Computed values

We ran RPBE//rev-vdW-DF2 on atomic O adsorbed on Si-terminated IrSi(011) (axes b < a < c) (1.57 nm² cell) (remark: not checked against measurements; the surface itself rearranges; at best metastable in rev-vdW-DF2; may be far too high, as forms that rebuild the surface were set aside) and found that its average formation energy per adsorbate at a coverage of 12.7 nm⁻², relative to gas-phase O2 is -1.94 eV, its average formation energy per adsorbate at a coverage of 13.3 nm⁻², relative to gas-phase O2 is -1.92 eV and its average formation energy per adsorbate at a coverage of 15.3 nm⁻², relative to gas-phase O2 is -1.47 eV.
We ran ωB97M-V//r2SCAN+rVV10 on N2H4 on α-cristobalite SiO2(101) with 4.9 single silanols per nm² (coverage 0.61 per nm², intact) (remark: the same calculation in r2SCAN+rVV10 missed its lab check) and found that its energy of adsorption, negative when adsorption is favorable is -0.83 eV.